exchange reaction MoOCl4(g) + SiH2I2(g) → MoOCl3I(g) + SiH2ClI(g)
functional: PBE0-D3(BJ)//ωB97X-D3(BJ)
remark: not checked against measurements
enthalpy of the singlet transition state relative to the separated reactants at 298 K: 60.9 kJ mol⁻¹

the gas-phase ligand exchange HfCl4 + SiH(CH3)3 → HfHCl3 + SiCl(CH3)3
functional: CCSD(T)//ωB97X-D3(BJ)
remark: not checked against measurements; its basis overbinds saddles with such heavy atoms, so the barrier is probably too low
enthalpy of the singlet transition state relative to the separated reactants at 298 K: 96.6 kJ mol⁻¹

the gas-phase reaction Sn(iBu)Cl3 → SnHCl3 + Me2C=CH2
functional: PBE0-D3(BJ)
remark: not checked against measurements
one-step enthalpy of the transition state relative to the reactants at 298 K: 254.0 kJ mol⁻¹
activation entropy ΔS‡ at T = 298 K and p = 1 bar for a single step: -17 J/(mol K)

exchange reaction Rh(CH2CHCH2)3(g) + SiCl4(g) → Rh(CH2CHCH2)2Cl(g) + SiCl3CH2CHCH2(g)
functional: ωB97M-V//ωB97X-D3(BJ)
remark: not checked against measurements; part of the path wasn't followed, so the barrier may be higher
enthalpy of the singlet transition state relative to the separated reactants at 298 K: 105.7 kJ mol⁻¹

gas-phase reaction Ti(NMe2)4 + H2S → Ti(NMe2)3(SH) + HNMe2
functional: ωB97M(2)//PBE0-D3(BJ)
remark: not checked against measurements; the barrier from the reactants' complex may be much higher
enthalpy of activation at 298 K (one step, relative to separated reactants): 2.0 kJ mol⁻¹

gas-phase reaction SiH3OCH3 → SiHOCH3 + H2
functional: r2SCAN-D4//PBE0-D3(BJ)
remark: the same calculation in ωB97M-V missed its lab check on main-group barriers
Eyring activation enthalpy at 298 K (single step): 246.7 kJ mol⁻¹

gas-phase reaction Ga(C2H5)3 + CH3OH → Ga(C2H5)2(CH3O) + C2H6
functional: PBE0-D3(BJ)//ωB97X-D3(BJ)
remark: the same calculation in ωB97M-V missed its lab check on activation energies
enthalpy of the singlet transition state relative to the separated reactants at 298 K: 22.8 kJ mol⁻¹

the gas-phase reaction TiCl3(O2CH) → TiHCl3 + CO2
functional: ωB97M(2)//PBE0-D3(BJ)
remark: not checked against measurements
one-step enthalpy of the transition state relative to the reactants at 298 K: 153.0 kJ mol⁻¹

gas-phase reaction GaMe2(iBu) → GaHMe2 + Me2C=CH2
functional: PBE0-D3(BJ)
remark: the same calculation in ωB97M-V missed its lab check
one-step enthalpy of the transition state relative to the reactants at 298 K: 120.3 kJ mol⁻¹
activation entropy ΔS‡ at T = 298 K and p = 1 bar for a single step: -30 J/(mol K)

gas-phase reaction Ti(C5Me5)Et3 → Ti(C5Me5)HEt2 + C2H4
functional: ωB97M(2)//PBE0-D3(BJ)
remark: not checked against measurements
one-step enthalpy of the transition state relative to the reactants at 298 K: 132.1 kJ mol⁻¹

the gas-phase abstraction IrCl(CO)3 + H → Ir(CO)3 + HCl
functional: PW6B95-D3(BJ)//ωB97X-D3(BJ)
remark: the same calculation in ωB97M-V missed its lab check on activation energies; strong spin-orbit coupling is left out
activation enthalpy at 298 K relative to the separated reactants on the doublet surface: -33.7 kJ mol⁻¹

gas-phase reaction AlH2(CH2CHCH2) → AlH + CH3CHCH2
functional: ωB97M-V//PBE0-D3(BJ)
remark: this method missed its lab check on main-group barriers
Eyring activation enthalpy at 298 K (single step): 129.1 kJ mol⁻¹

the gas-phase reaction SnH3(SMe) → SnH2 + MeSH
functional: ωB97M-V//PBE0-D3(BJ)
remark: not checked against measurements
one-step enthalpy of the transition state relative to the reactants at 298 K: 183.7 kJ mol⁻¹
one-step Gibbs energy of the transition state relative to the reactants at 298 K and 1 bar: 184 kJ mol⁻¹
one-step Gibbs energy of the transition state relative to the reactants at 500 K and 1 bar: 183 kJ mol⁻¹
one-step Gibbs energy of the transition state relative to the reactants at 700 K and 1 bar: 183 kJ mol⁻¹

gas-phase reaction PH2(CF3) → PH + CHF3
functional: ωB97M-V
remark: not checked against measurements; the program warned about an electronic state; the products need a change of spin
one-step enthalpy of the transition state relative to the reactants at 298 K: 304.7 kJ mol⁻¹
one-step Gibbs energy of the transition state relative to the reactants at 298 K and 1 bar: 302 kJ mol⁻¹
one-step Gibbs energy of the transition state relative to the reactants at 500 K and 1 bar: 301 kJ mol⁻¹
one-step Gibbs energy of the transition state relative to the reactants at 700 K and 1 bar: 300 kJ mol⁻¹
activation entropy ΔS‡ at T = 298 K and p = 1 bar for a single step: 9 J/(mol K)

gas-phase reaction between WF6 and atomic H yielding WF5 and HF by abstraction
functional: PW6B95-D3(BJ)//ωB97X-D3(BJ)
remark: the same calculation in ωB97M-V missed its lab check on activation energies; strong spin-orbit coupling is left out
activation enthalpy at 298 K relative to the separated reactants on the doublet surface: 53.0 kJ mol⁻¹

gas-phase reaction GeCl3(NHiPr) → GeCl3(NH2) + propene
functional: ωB97M(2)//PBE0-D3(BJ)
remark: not checked against measurements
one-step enthalpy of the transition state relative to the reactants at 298 K: 288.3 kJ mol⁻¹

gas-phase reaction HfCl4 + SiH3OH → Hf(OSiH3)Cl3 + HCl, second reactant: a molecular model of a lone silanol, in its smallest model; surface modeled: silica
functional: CCSD(T)//ωB97X-D3(BJ)
remark: not checked against measurements; its basis overbinds saddles with such heavy atoms, so the barrier is probably too low
enthalpy of the singlet transition state relative to the separated reactants at 298 K: -9.2 kJ mol⁻¹

gas-phase reaction Ta(NtBu)(NEt2)3 + NH3 → Ta(NtBu)(NH2)(NEt2)2 + HNEt2
functional: ωB97M(2)//PBE0-D3(BJ)
remark: not checked against measurements; the barrier from the reactants' complex may be much higher
enthalpy of activation at 298 K (one step, relative to separated reactants): 31.7 kJ mol⁻¹

the gas-phase reaction WCl5 + H2O → WCl4(OH) + HCl
functional: ωB97M(2)//PBE0-D3(BJ)
remark: not checked against measurements; spin-orbit coupling is treated only roughly; the barrier from the reactants' complex may be much higher
enthalpy of activation at 298 K (one step, relative to separated reactants): 8.8 kJ mol⁻¹

protolysis reaction Al(CH3)3(g) + CH3CH(CH3)OH(g) → Al(CH3CH(CH3)O)(CH3)2(g) + CH4(g)
functional: PW6B95-D3(BJ)//ωB97X-D3(BJ)
remark: the same calculation in ωB97M-V missed its lab check on activation energies
enthalpy of the singlet transition state relative to the separated reactants at 298 K: -23.6 kJ mol⁻¹

gas-phase reaction SnCl4 + H2S → SnCl3(SH) + HCl
functional: r2SCAN-D4//PBE0-D3(BJ)
remark: not checked against measurements; the barrier from the reactants' complex may be much higher
enthalpy of activation at 298 K (one step, relative to separated reactants): 49.9 kJ mol⁻¹

gas-phase reaction Zn(OiPr)2 → ZnH(OiPr) + Me2CO
functional: CCSD(T)//PBE0-D3(BJ)
remark: not checked against measurements
one-step enthalpy of the transition state relative to the reactants at 298 K: 134.3 kJ mol⁻¹

gas-phase reaction SnCl3(NHEt) → SnHCl3 + HN=CHMe
functional: ωB97M(2)//PBE0-D3(BJ)
remark: not checked against measurements
one-step enthalpy of the transition state relative to the reactants at 298 K: 230.7 kJ mol⁻¹

the gas-phase silylation Cu(acac)2 + Si2H6 → Cu(SiH3)(acac) + SiH3OC(CH3)(CHC(CH3)(O)), acac: acetylacetonate
functional: PW6B95-D3(BJ)//ωB97X-D3(BJ)
remark: not checked against measurements
activation enthalpy at 298 K relative to the separated reactants on the doublet surface: 112.7 kJ mol⁻¹